{"formula": "YbCo₃", "sg": "R-3m, rhombohedral", "xc": "r2SCAN meta-GGA", "worst-axis ρ0λ [×10⁻¹⁶ Ω m²]": 23.0, "spin polarization P of the electric current [%]": 71}
{"formula": "Ru₂Sb₃Te", "sg": "Pm, monoclinic", "xc": "r2SCAN meta-GGA", "C11 [GPa]": 225, "C12 [GPa]": 89.3, "C13 [GPa]": 74.7, "C22 [GPa]": 154, "C23 [GPa]": 44.7, "C33 [GPa]": 278}